Computed values

CsRbHfCl4Br2 (I-4m2); DFT (PBEsol); mean high-frequency relative permittivity: 3.156; n_∞ (orientational average): 1.776; optical anisotropy Δn (n_e − n_o): 0.041
cubic NbScCa2O6 (Fm-3m); DFT (LDA); mean high-frequency relative permittivity: 5.131; n_∞ (orientational average): 2.265; optical anisotropy Δn (n_e − n_o): 0.000
cubic InIrTiCa (F-43m); DFT (PBEsol) (remark: doubtful); mean high-frequency relative permittivity: 26.90; n_∞ (orientational average): 5.186
rhombohedral Zn2Be3S5 (R3m); r²SCAN+D3(BJ)-ATM; mean high-frequency relative permittivity: 5.134; n_∞ (orientational average): 2.266; optical anisotropy Δn (n_e − n_o): 0.022
monoclinic Na6AsPS8 (Pm); r²SCAN+D3(BJ)-ATM; mean high-frequency relative permittivity: 3.209; n_∞ (orientational average): 1.791
rhombohedral AsP3 (R3); DFT (LDA) (remark: doubtful); mean high-frequency relative permittivity: 17.03; n_∞ (orientational average): 4.126
cubic IrPTe (P213); r²SCAN+D3(BJ)-ATM; mean high-frequency relative permittivity: 15.99; n_∞ (orientational average): 3.999; optical anisotropy Δn (n_e − n_o): 0.000
tetragonal TiSrO3 (I4/mcm), -1% [100] uniaxial strain; r²SCAN+D3(BJ); mean high-frequency relative permittivity: 5.645; n_∞ (orientational average): 2.376; vs expt.: unstrained TiSrO3 (Pm-3m): electronic permittivity = 6.1 (from refractive index squared), refractive index = 2.49
triclinic Cu2TlCsBrCl3 (P1); DFT (PBEsol); mean high-frequency relative permittivity: 3.624; n_∞ (orientational average): 1.904
Mg5ZnTe2SSe3 (P1); DFT (PBEsol); mean high-frequency relative permittivity: 5.436; n_∞ (orientational average): 2.332
rhombohedral MgCd4Te5 (R3m); DFT (PBEsol) (remark: doubtful); mean high-frequency relative permittivity: 8.143; Tr(κ_L)/3 at 300 K: 4.434 W/m·K; phonon thermal conductivity κ_ph in the plane normal to c at 300 K: 4.770 W/m·K; κ_L along the c axis at 300 K: 3.764 W/m·K; κ_l,avg (300 K, no isotope scattering): 4.505 W/m·K; n_∞ (orientational average): 2.853
tetragonal ZnBeSi2Sb4 (I-4); DFT (r2SCAN) (remark: doubtful); mean high-frequency relative permittivity: 13.20; n_∞ (orientational average): 3.633
triclinic CaBaGe4O10 (P1); r²SCAN+D3(BJ); mean high-frequency relative permittivity: 3.679; n_∞ (orientational average): 1.918
tetragonal Cu2LuLaO2Se2 (P4mm), +2% (100) biaxial strain, out-of-plane dimension fixed; DFT (PBEsol) (remark: doubtful); mean high-frequency relative permittivity: 8.652; n_∞ (orientational average): 2.941
tetragonal Cd2HgMg2S5 (I-4m2), external pressure of 1.5 GPa; DFT (PBEsol) (remark: doubtful); mean high-frequency relative permittivity: 5.925; n_∞ (orientational average): 2.434
hexagonal ZnFrI3 (P63/mmc); DFT (PBEsol); mean high-frequency relative permittivity: 4.488; n_∞ (orientational average): 2.119
Cs4RbCuO2S (P4/mmm); DFT (PBEsol) (remark: doubtful); mean high-frequency relative permittivity: 3.602; n_∞ (orientational average): 1.898
rutile SnO2 (P42/mnm); DFT (r2SCAN); mean high-frequency relative permittivity: 4.118; n_∞ (orientational average): 2.029; vs expt.: electronic permittivity = 3.92 (rutile, low temperature), refractive index = 1.997 (at 589 nm)
rock-salt PbTe, +2.25% [110] uniaxial strain; DFT (r2SCAN) (remark: doubtful); mean high-frequency relative permittivity: 22.47; n_∞ (orientational average): 4.740; vs expt.: unstrained PbTe (Fm-3m): electronic permittivity = 32.8 (low temperature), refractive index = 5.48 (at 18520 nm)
monoclinic SnBa2O4 (P21/m); DFT (PBEsol); mean high-frequency relative permittivity: 3.667; n_∞ (orientational average): 1.915
monoclinic GaAg2BTe2Se2 (C2); DFT (PBEsol) (remark: doubtful); mean high-frequency relative permittivity: 11.12; n_∞ (orientational average): 3.335
Zn2PN3 (Cmc21), +2% biaxial strain in the (010) plane; r²SCAN+D4; mean high-frequency relative permittivity: 5.083; n_∞ (orientational average): 2.255
Na7LiS4 (Pm); DFT (PBEsol); mean high-frequency relative permittivity: 4.006; n_∞ (orientational average): 2.001
La2Se2HF (P-6m2); DFT (r2SCAN); mean high-frequency relative permittivity: 6.463; n_∞ (orientational average): 2.542; optical anisotropy Δn (n_e − n_o): 0.020